Computed values

Crystal & Space group & System & Theory & Maximum long-time d-shell magnetic moment in the paramagnetic phase [μB] & Largest instantaneous d-shell magnetic moment [μB] \\
\hline
Pt3Se6Te2V & No. 156 & uniaxial strain ε = +2% along [11-20] & PBEsol+DMFT & 2.075 & 2.493 \\